Calculated properties

According to rev-vdW-DF2//r2SCAN+rVV10, the reaction O-Hf(NMe2)3* + H2O → O-Hf(NMe2)2(OH)* + HNMe2 (co-reactant's ligand exchange; following O-H* + Hf(NMe2)4 → O-Hf(NMe2)3* + HNMe2; the grafted Hf is bonded to one O and one OH of the surface) on amorphous Ta2O5 with 4.7 OH per nm² (1.27 nm² cell) (remark: not checked against measurements; one patch of a glass that a learned potential made; other bonds change too; the starting surface has a lower form) has a reaction energy (from the separated reactants to the separated products) of -1.21 eV, a reaction energy (from the separated reactants to the adsorbed products, before desorption) of -1.66 eV and a desorption energy of the gaseous product of 0.45 eV.

At the DD-PBE0 level, a-In-Ga-Zn-O (In:Ga:Zn = 2:1:1) containing an O_i defect (site hosting a peroxo group at defect charge 0, one O having Ga and In neighbors at 2.01 and 2.18 Å respectively, its partner three In at 2.20, 2.21 and 2.60 Å) (remark: a learned potential made the glass; not checked against measurements, and a related check on crystals missed; one site in one model; includes a lasting rearrangement of the glass) shows a transition level below conduction band (0/-2) of 1.21 eV and a transition level above valence band (0/-2) of 2.10 eV.

At the ωB97M-V//ωB97X-D3(BJ) level, gaseous MnCp(C2Me2)(CO) (name: (2-butyne)(carbonyl)(cyclopentadienyl)manganese) (remark: a ground state's spin is unsure; spin-contaminated) shows a Mn 3d share of the extra electron's orbital in the relaxed anion of 47 %, a C 2p share of the extra electron's orbital in the relaxed anion of 34 %, a O 2p share of the extra electron's orbital in the relaxed anion of 16 % and a root-mean-square radius of the extra electron's orbital in the relaxed anion of 1.6 Å.

At the rev-vdW-DF2 level, CH2CHCH* → CHCHCH* + H* on the Si/Ti-terminated C54-TiSi2(131) surface (lattice parameters a < b < c) (remark: not checked against measurements) shows a reaction energy (each species adsorbed separately) of 0.11 eV.

According to HSE06-D3(BJ)//r2SCAN+rVV10, the reaction O-H* + V(NEtMe)4 → O-V(NEtMe)3* + HNEtMe (first ligand exchange) on α-cristobalite SiO2(101) with 4.9 single silanols per nm² (1.63 nm² cell) (remark: r2SCAN+rVV10 missed its lab check on barriers; a barrierless path may exist; a higher saddle may lie on the way; other bonds change too; the saddle covers only a later part of the step; the saddle covers only part of the step) has a reverse barrier (from the adsorbed products) of 0.71 eV.

According to r2SCAN ΔSCF, a hydroxyl's O at an O vacancy holding two H (charge +2) in amorphous phase of In-Ga-Zn-O with 5:1:6 cation stoichiometry (remark: a learned potential made the glass; some sites include a lasting rearrangement of the glass) has a scatter (1σ) of the core-level O 1s binding-energy shift (over 7 sites) of 0.30 eV.

At the ωB97M-V/SMD//B3LYP-D4 level, Ge–H bond cleavage in the germanium cluster model GeH2(GeH3)-H by NH2O⁻ in aqueous solution (microsolvated by 3 extra waters, 1 mol/L etchant, associative route) (remark: this method missed its lab check) shows an electronic energy of the reactant complex relative to the separated reactants of -24.0 kJ/mol, an electronic energy of the first transition state relative to the separated reactants (Ge-O forms and H transfer) of 39.2 kJ/mol, an electronic energy of the first intermediate relative to the separated reactants (adduct) of 23.5 kJ/mol, an electronic energy of the second intermediate relative to the separated reactants (with the bond broken and a new group on the center) of 69.5 kJ/mol, an electronic energy of the third transition state relative to the separated reactants (H transfer) of 82.6 kJ/mol and an electronic energy of the product complex relative to the separated reactants of -10.3 kJ/mol.

At the HSE06 ΔSCF on r2SCAN geometries level, Mg_Ga-Ga_i in monoclinic Ga2O3 (charge 0, on the Ga site with 6 O at 1.94 to 2.08 Å, atom: Ga with 3 O at 1.79 to 1.94 Å, 1 Ga at 2.22 Å and 1 Mg at 2.56 Å, part of the defect) (remark: such values missed their lab check, which had only other elements) shows a core-level Ga 2p binding-energy shift (relative to the mean over Ga's sites in the perfect crystal) of -0.73 eV.

According to r2SCAN, vacancy-mediated Fe diffusion in cubic TaC (Fm-3m) (at a Ta lattice site with a paired Ta vacancy, rich limits bounded by the pure elements or by spontaneously forming vacancies, no competing compounds included) (remark: this method missed its lab check; diffusion in real samples may be far faster) has an activation energy of diffusion with equilibrium vacancies (Ta-rich) of 7.11 eV and an activation energy of diffusion with equilibrium vacancies (C-rich) of 6.48 eV.

According to r2SCAN, a Zn atom (with a share of the trapped electrons; neighbours O at 1.97, 1.99 and 2.07 Å; nearest metal Zn at 2.51 Å; 1.59 Å from the defect) at an O vacancy (charge 0; the missing O was bonded to 4 Zn; nearest metals Zn at 1.6 Å, Zn at 1.8 Å, Zn at 1.8 Å, Zn at 2.2 Å and Zn at 2.7 Å) in a-InZnO (In:Zn = 1:5) (remark: not checked against measurements; a learned potential made the glass; it may ionize in a larger cell; with the core hole its sign may differ) has an initial-state Zn 1s binding-energy shift (relative to its element's mean in the defect-free film) of 0.79 eV and an initial-state Zn 1s binding-energy shift (relative to the same atom without the defect) of 0.85 eV.

At the r2SCAN+rVV10 with HSE06 band edges level, K on Ga's site in GaAlSb2 (P-4m2) (an ordered alloy) (remark: a further charge may be stable) shows a lowest stable charge of -2 e.

At the ωB97M-V/SMD//B3LYP-D4 with no outer waters level, the uncharged aqueous species [Pt(NO3)(OH)(H2O)2] (square planar, singlet, ligand bound by 1 O; ligand, in any protonation state: nitrate) shows a Wiberg bond order from Pt to the ligand's O of 0.39, a Wiberg bond order from Pt to hydroxide of 0.56, a lowest Wiberg bond order from Pt to water of 0.28 and a highest Wiberg bond order from Pt to water of 0.34.

According to PBE0-D3(BJ)/SMD//B3LYP-D4 with no outer waters, the aqueous conversion of [WCl2(OH)3(H2O)]⁻ (octahedral, triplet) to [WCl2(OH)3]⁻ (trigonal bipyramidal, triplet) (balancing H2O in the liquid state) (remark: not checked against measurements) has a standard Gibbs energy change at 25 °C of -7.5 kJ/mol.

At the r2SCAN level, a B_Be center in wurtzite BeO (μ_tot(q = -2) = 1 μB, μ_tot(q = -3) = 0 μB, q = -3 in a metastable atomic configuration) (remark: it has rearranged away from the named sites; one charge is never the lowest (negative U); such values missed their lab check) shows a relaxation energy (charge -2, from the geometry of charge -3) of 2.04 eV, a Huang Rhys factor (charge -2, from the geometry of charge -3) of 32, an effective phonon energy (charge -2, along the -2/-3 configuration coordinate) of 58 meV, a relaxation energy (charge -3, from the geometry of charge -2) of 1.86 eV, a Huang Rhys factor (charge -3, from the geometry of charge -2) of 27 and an effective phonon energy (charge -3, along the -2/-3 configuration coordinate) of 61 meV.

According to LAK on r2SCAN geometries, the O atom (of those within 4 Å) whose 1s level changes most at an O vacancy holding one H (charge +1) in amorphous phase of In-Ga-Zn-O with 2:3:1 cation stoichiometry (remark: such values missed their lab check; a learned potential made the glass; some sites include a lasting rearrangement of the glass) has a size of the quadrupole coupling C_Q of ¹⁷O (mean over 24 sites) of 4.10 MHz, a size of the quadrupole coupling C_Q of ¹⁷O (lowest of 24 sites) of 1.61 MHz, a size of the quadrupole coupling C_Q of ¹⁷O (highest of 24 sites) of 6.30 MHz, a scatter (1σ) of the size of the quadrupole coupling C_Q of ¹⁷O (over 24 sites) of 1.37 MHz, a size of the quadrupole coupling C_Q of ¹⁷O (mean over the 3 sites where it's bonded to 2 Ga and 1 Zn) of 4.82 MHz and a size of the quadrupole coupling C_Q of ¹⁷O (mean over the 3 sites where it's bonded to 2 In and 1 Ga) of 4.82 MHz.

At the HSE06-D3(BJ) on r2SCAN+rVV10 geometries level, one HF molecule on free-standing graphene with a divacancy whose 4 rim atoms are replaced by N (remark: r2SCAN+rVV10 missed its lab check on the few such cases measured; partly strain, at r2SCAN+rVV10's lattice constant) shows an energy relative to the free gas (at the transition state for passing through) of 3.60 eV and a barrier to pass through the sheet from its physisorption well of 4.19 eV.

At the PBE0-D3(BJ)/SMD//B3LYP-D4 level, the aqueous-phase hydrolysis of the Si-O linkage by H3O⁺ in the Si(OH)F2-OSiH3 cluster representing SiO2 (microsolvated by 6 extra waters, 1 mol/L etchant, associative route) (remark: this method missed its lab check; probably too high, as the hydronium must stay beside the bond) shows a Gibbs energy of the third intermediate relative to the separated reactants (adduct, 25 °C) of 56.8 kJ/mol and a Gibbs energy of the product complex relative to the separated reactants (25 °C) of 29.3 kJ/mol.

According to r2SCAN, an O vacancy near the interface of Al2O3 on In0.5Ga0.5As(110) (2.5 Å into the amorphous Al2O3 from interface 2, the lower (110) face of In0.5Ga0.5As against Al2O3, at a site bonded to 3 Al) (remark: one site in one model; one charge is only metastable; not converged with the cell's size; the same calculation in HSE06 missed its lab check) has a transition level above valence band of In0.5Ga0.5As (+1/0) of -0.76 eV.

At the transition-state theory on HSE06-D3(BJ)//r2SCAN+rVV10 level, the reaction Ge2H6(g) → GeH3* + GeH3* (dissociative adsorption; the two halves go to facing atoms of two dimer rows) at whichever two nearby dimer atoms give the lowest path (bare Si and bare Si) on clean Si(001)-(2×1) surface, εxx = εyy = +1.5% (2.44 nm² supercell) (remark: r2SCAN+rVV10 missed its lab check on barriers; a barrierless path may exist; a spin crossing wasn't calculated; the path was followed in a higher electronic state) shows a log10 of the rate constant of crossing the barrier in s⁻¹ (from the adsorbed state, 800 °C) of 9.9 and a log10 of the rate constant of crossing the barrier in s⁻¹ (from the adsorbed state, 1000 °C) of 10.4.

At the HSE06 level, C_O-In_Hf in monoclinic HfO2 (charge 0, spin 1/2, on the O site with 3 Hf at a mean 2.08 Å, about C1 symmetry, nucleus: Hf with 7 O at 2.04 to 2.26 Å, 3.02 Å from the atom with the most spin) (remark: the isotropic part lacks core polarization) shows an isotropic ¹⁷⁷Hf hyperfine coupling a of 28.9 MHz and an axial ¹⁷⁷Hf hyperfine coupling b (A∥ = a + 2b) of 1.94 MHz.

According to r2SCAN ΔSCF, an In atom (neighbours O at 1.99, 2.02, 2.07 and 2.08 Å; nearest metal In at 3.25 Å; 2.17 Å from the defect) at an O vacancy (charge +2; the missing O was bonded to 3 In; nearest metals In at 1.9 Å, In at 2.0 Å, In at 2.2 Å, In at 3.7 Å and In at 3.9 Å) in a-InZnO (In:Zn = 5:1) (remark: not checked against measurements; a learned potential made the glass; without the cell's charged background, about 0.2 eV higher per unit of positive charge) has a core-level In 3d binding-energy shift (relative to its element's mean in the defect-free film) of 0.44 eV.

According to RPBE, diffusion of the pair of substitutional S and a vacancy on Si sites along the Σ11 (113)[1-10] symmetric tilt grain boundary in fluorite NiSi2 (remark: not checked against measurements) has a segregation energy from the same defect in bulk NiSi2 (negative if bound) of -1.33 eV.

According to rev-vdW-DF2 with HSE06 band edges, a Ru_Al center in tetragonal ordered In0.5Al0.5P (P-4m2) (atoms exchanged with reservoirs of the pure elements) (remark: not checked against measurements) has a formation energy with Fermi level in mid gap of 2.57 eV and a most stable charge with Fermi level in mid gap of 0.00 e.

According to RPBE//rev-vdW-DF2, adsorbed Si2H6 reacting with adsorbed I to give adsorbed SiH3SiH2 plus adsorbed HI on the Si-terminated (110) surface of Mo3Si precovered with 5.9 I per nm² (supercell area of 1.35 nm²) (remark: the barrier may be too high, as the path starts above the reactants' lowest state; the layer rearranges into a higher form than its reference, and a lower one may exist) has a reverse activation barrier from the separately adsorbed products of 1.80 eV.

According to RPBE, an ordered substitutional alloy with Ti occupying 1/16 of the Cu sites in Cu (Fm-3m) (Cu15Ti (neutral, Im-3m), loaded in tension along [110] with the transverse and shear stresses relaxed) has a true tensile stress (at 1% tensile strain) of 1.04 GPa, a true tensile stress (at 2.5% tensile strain) of 2.30 GPa, a true tensile stress (at 5% tensile strain) of 3.55 GPa, a true tensile stress (at 6.2% tensile strain) of 3.80 GPa, a true tensile stress (at 6.9% tensile strain) of 3.83 GPa and a true tensile stress (at 7.5% tensile strain) of 3.80 GPa.

At the rev-vdW-DF2 level, Si2H6 on the Ir(211) surface at a hexafluoroacetylacetonate precoverage of 1.6 nm⁻² (1.82 nm² cell, hfac: hexafluoroacetylacetonate) (remark: it may split as it lands) shows a net Bader charge on the adsorbate of 0.04 e, a work function change on adsorption of 0.06 eV and a highest harmonic wavenumber of the adsorbate of 2183 cm-1.

According to HSE06, Ge_La-N_O in hexagonal La2O3 (charge +1, spin 1/2, on the O site with 4 La at a mean 2.39 Å, about C1 symmetry, nucleus: O with 5 La at 2.41 to 2.90 Å and 1 N at 2.75 Å, 2.75 Å from the atom with the most spin) (remark: this charge is never the stable one) has a principal ¹⁷O hyperfine value (smallest in size) of -7.09 MHz, a principal ¹⁷O hyperfine value (middle in size) of -7.33 MHz, a principal ¹⁷O hyperfine value (largest in size) of -62.7 MHz and a core-polarization part of the isotropic ¹⁷O hyperfine coupling of 16.4 MHz.

According to r2SCAN molecular dynamics, the recoil ejection of W from the surface of (2×1)-O phase on W(110), with half a monolayer of O in threefold hollow sites (θ = 0° kick along the outward normal to W, anchored by 10 W-W and 1 W-O bonds, 1.20 Å below the highest atom, 1.13 nm² cell, 0 K) (remark: this method missed its lab check on differences between elements' cohesive energies; the free atom's calculated spin isn't the real one's; it probably has to squeeze past another atom; from the kinematics of one elastic head-on hit from behind, so not a sputtering threshold) has a minimum He ion energy to give the threshold recoil of 131 eV, a minimum Ne ion energy to give the threshold recoil of 30.7 eV, a minimum Ar ion energy to give the threshold recoil of 18.6 eV, a minimum Kr ion energy to give the threshold recoil of 12.7 eV, a minimum Xe ion energy to give the threshold recoil of 11.2 eV and a minimum electron energy to give the threshold recoil of 583 keV.

According to r2SCAN+rVV10, one NO molecule in a-SiO2 with OH:Si = 1:6 (Si36O75H6 cell) (at rest in the lowest-energy site of one cell, centered 3 Å from the nearest atom of the pristine glass, shortest contact N–O 3.00 Å) (remark: the glass is a bond-switching model; the search can miss sites where the gas takes an electron or reacts) has a Bader charge of the molecule of -0.01 e, a share of the free molecule's spin that stays on it of 0.97, a bond length in the molecule of 1.164 Å, a largest displacement of an atom of the glass of 0.97 Å and a strain energy of the glass of 0.02 eV.

According to LC-ωPBE-D3(BJ)/SMD//B3LYP-D4 with no outer waters, the aqueous complexation reaction [Rh(NH3)5(H2O)]3+ + NH3 = [Rh(NH3)6]3+ + H2O (remark: the same calculation in ωB97M-V/SMD missed its lab check; the method's mean absolute error on like measurements is 10.4 log units) has a log10 of the binding constant at 25 °C of 10.6.

According to PBEsol on r2SCAN geometries, a Fe_Ta center in hexagonal TaN (P-62m) (most favorable crystallographically distinct site, rich conditions limited only by the pure elements or spontaneous vacancies, no other intermetallics or compounds included) (remark: not checked against measurements; may not be converged with the cell's size) has a solution energy (Ta-rich, Fe from bulk Fe) of 2.54 eV and a solution energy (N-rich, Fe from bulk Fe) of -0.15 eV.

According to HSE06 on r2SCAN geometries, an In atom (bonded to 4 O; to 5 O without the defect; 2.61 Å from the defect) at interstitial H (charge +1; as a hydroxyl; nearest metals In at 2.6 Å, In at 2.7 Å, Ga at 2.7 Å, In at 2.8 Å and In at 3.0 Å) in amorphous phase of In-Ga-Zn-O with 2:1:2 cation stoichiometry (remark: such values missed their lab check, which had only other elements; a learned potential made the glass; the sign means little, as η is near 1) has a quadrupole coupling C_Q of ¹¹⁵In of -190 MHz.